{"compound": "uncovered (110) face of molybdenum", "system": "surface Mo atom (bonded to 10 Mo, and to Sn of the adsorbate; level with the adsorbate-free surface's top heavy atom) beside reacted SnCl4 (split into Sn (on Mo) and 4 × Cl (on Mo)), surface coverage 0.89 nm⁻²", "method": "r2SCAN ΔSCF on r2SCAN+rVV10 geometries", "remark": "its lab check passed, but had no case like this; other products may be lower", "EB(Mo 3d5/2) (EF = 0, calibrated to one experimental line) [eV]": 227.63, "XPS chemical shift of Mo 3d5/2 from the substrate component [eV]": -0.27, "initial-state term of ΔEB(Mo 3d5/2) relative to the substrate line [eV]": -0.23, "final-state component of the Mo 3d5/2 CLS (referenced to the substrate line) [eV]": -0.04}